DFT results

- Na3Sr3Sb2As (P-62m, No. 189): r²SCAN+rVV10 shifted to the HSE06 gap calculated optical absorption onset relative to Eg 0.03 eV, direct absorption onset at α = 10 μm⁻¹ 2.26 eV, direct optical absorption coefficient α at λ = 589 nm 6.1 per μm, ideal solar cell efficiency for a 0.5 μm thick absorber with direct absorption only 27.7 %
- NiNF (P-3m1, No. 164): r²SCAN+rVV10 valence-band effective DOS at room temperature 1.6e+21 cm^-3, spacing between the uppermost valence band and the next one of like spin 0.00 eV, energy distance to the opposite-spin VBM 0.10 eV
- NbNiRu2 (P4/mmm, No. 123): DFT (r2SCAN) Nb 4d electron count per atom (filled states) 4.1, EF-referenced center of mass of the occupied Nb 4d partial DOS -3.07 eV, Ni 3d electron count per atom (filled states) 8.7, EF-referenced center of mass of the occupied Ni 3d partial DOS -2.07 eV, Ru 4d electron count per atom (filled states) 7.3, EF-referenced center of mass of the occupied Ru 4d partial DOS -2.77 eV
- B20 MnSi (P213): DFT (r2SCAN) reflectivity (450 nm) 45 %, reflectivity (550 nm) 47 %, reflectivity (633 nm) 46 %, reflectivity (650 nm) 45 %